Computed values

a learned potential gives La2Rh3Sn5 (space group Ibam) (pair: Rh Sn) a lowest energy to swap two atoms with a machine-learned force field (MLFF-optimized cells, not reoptimized by DFT) of 2.03 eV and a MLIP energy of the most stable alternative ordering relative to the crystal (smallest cells, or any cell if clearly below the crystal, relaxed with the MLIP but not DFT) of 100 meV per atom. a learned potential predicts that ZnNiSm₄ (space group F-43m) (pair: Ni Zn) has a lowest energy to swap two atoms with a machine-learned force field (MLFF-optimized cells, not reoptimized by DFT) of 0.93 eV and a MLIP energy of the most stable alternative ordering relative to the crystal (smallest cells, or any cell if clearly below the crystal, relaxed with the MLIP but not DFT) of 35 meV per atom. a learned potential predicts that Zr5GeSb3 (space group P63/mcm) (pair: Ge Sb) has a lowest energy to swap two atoms with a machine-learned force field (MLFF-optimized cells, not reoptimized by DFT) of 1.02 eV and a MLIP energy of the most stable alternative ordering relative to the crystal (smallest cells, or any cell if clearly below the crystal, relaxed with the MLIP but not DFT) of 58 meV per atom. a learned potential gives AlNiSc₄ (space group F-43m) (pair: Al Ni) a lowest energy to swap two atoms with a machine-learned force field (MLFF-optimized cells, not reoptimized by DFT) of 0.74 eV and a MLIP energy of the most stable alternative ordering relative to the crystal (smallest cells, or any cell if clearly below the crystal, relaxed with the MLIP but not DFT) of 19 meV per atom. a learned potential predicts that AgAl3As2Te2 (space group P-4m2) (pair: Ag Al) has a lowest energy to swap two atoms with a machine-learned force field (MLFF-optimized cells, not reoptimized by DFT) of 1.37 eV and a MLIP energy of the most stable alternative ordering relative to the crystal (smallest cells, or any cell if clearly below the crystal, relaxed with the MLIP but not DFT) of 206 meV per atom. a learned potential gives kesterite Ag2ZnGeS4 (space group I-4) (pair: Ag Zn) a lowest energy to swap two atoms with a machine-learned force field (MLFF-optimized cells, not reoptimized by DFT) of 0.56 eV and a MLIP energy of the most stable alternative ordering relative to the crystal (smallest cells, or any cell if clearly below the crystal, relaxed with the MLIP but not DFT) of 28 meV per atom. a learned potential predicts that SnAlAgSe₄ (space group I-4) (pair: Al Sn) has a lowest energy to swap two atoms with a machine-learned force field (MLFF-optimized cells, not reoptimized by DFT) of 0.24 eV and a MLIP energy of the most stable alternative ordering relative to the crystal (smallest cells, or any cell if clearly below the crystal, relaxed with the MLIP but not DFT) of 2 meV per atom. a learned potential predicts that Pt7Ga (space group Fm-3m) (pair: Ga Pt) has a lowest energy to swap two atoms with a machine-learned force field (MLFF-optimized cells, not reoptimized by DFT) of 0.35 eV and a MLIP energy of the most stable alternative ordering relative to the crystal (smallest cells, or any cell if clearly below the crystal, relaxed with the MLIP but not DFT) of -1 meV per atom.